Simulation summary

an As vacancy near the interface of pseudomorphic In0.5Al0.5As on In0.5Ga0.5As(001), 3.7 Å into the In0.5Ga0.5As from interface 1, at a site bonded to 2 Ga + 2 In
functional: HSE
remark: one site in one model; one charge is only metastable; the defect moves or rebonds away from this site; not converged with the cell's size; this method missed its lab check
trap energy ET − EV for the -2/-3 transition, with respect to the In0.5Al0.5As valence band: 1.21 eV
E_CBM(In0.5Al0.5As) − ε(-2/-3): 0.12 eV